Simulation summary

A sheet of CdBr2 (on the lattice of CdCl2) was studied in DFT (PBEsol), where its ionization energy equals 6.88 eV.